First-principles data

compound & symmetry & method & remark & alloy formation enthalpy from the P-4m2 parent compounds LiGaSe2 and LiAlSe2 [meV atom⁻¹] \\
\hline
Li2AlGaSe4 & P-42m, no. 111 & rSCAN & doubtful: it includes the strain energy of another functional's geometry & 0.699 \\